Simulation summary

We ran optB88-vdW//rev-vdW-DF2 on the conversion of adsorbed CH2CC and adsorbed oxygen into adsorbed CHCC and adsorbed OH on Mo(111) (remark: the same calculation in rev-vdW-DF2 missed its lab check) and found that its E_act vs. separately adsorbed reactants is 1.31 eV.
When the reaction Sc(CH3CH(CH2)CH3)Cl2* + H* → ScCl2* + CH3CH(CH3)CH3* on Al/Sc-terminated Al3Sc(111) is calculated with r²SCAN+rVV10//rev-vdW-DF2 (remark: the same calculation in rev-vdW-DF2 missed its lab check; the saddle is only one stage's, and another may be higher; DFT didn't follow the whole path), the E_act vs. separately adsorbed reactants is 0.82 eV.